At the rev-vdW-DF2 level, Pt2SSe3 (P2/m) shows a formation energy from the elements of -0.4 eV atom⁻¹.